Computed values

| compound | symmetry | system | method | typical Cu–Cu nearest-neighbor distance [angstrom] | typical distance d(Cu–W) to the closest W atom [angstrom] | typical W–W nearest-neighbor distance [angstrom] |
|---|---|---|---|---|---|---|
| W | Im-3m | randomly placed Cu atoms on W sites, 12.0 per 100 lattice sites | PBEsol | 2.90 | 2.67 | 2.67 |